{"compound": "LaRu₂Si₂", "space_group": "I4/mmm", "method": "r2SCAN", "optical absorption per unit volume of a small spherical particle in water between 400 and 700 nm [μm²/μm³]": 16, "optical absorption per unit volume of a small spherical particle in water between 700 and 1350 nm [μm²/μm³]": 7.6}
{"compound": "SrMgAl", "space_group": "Imma", "method": "r2SCAN", "optical absorption per unit volume of a small spherical particle in water between 400 and 700 nm [μm²/μm³]": 26, "optical absorption per unit volume of a small spherical particle in water between 700 and 1350 nm [μm²/μm³]": 4.7}
{"compound": "Ni₃RuSi₂", "space_group": "Pmc2₁", "method": "r2SCAN", "optical absorption per unit volume of a small spherical particle in water between 400 and 700 nm [μm²/μm³]": 14, "optical absorption per unit volume of a small spherical particle in water between 700 and 1350 nm [μm²/μm³]": 4.8}
{"compound": "Ni3In", "space_group": "Pm-3m", "method": "r2SCAN", "optical absorption per unit volume of a small spherical particle in water between 400 and 700 nm [μm²/μm³]": 22, "optical absorption per unit volume of a small spherical particle in water between 700 and 1350 nm [μm²/μm³]": 3.4}